First-principles data

CoIrNiSi6 (#44) by DFT-r2SCAN => average volume per atom 13.5 A^3/atom
AlKTe2 (#84), -3% biaxial strain in the (001) plane by DFT-HSE06 => average volume per atom 47.1 A^3/atom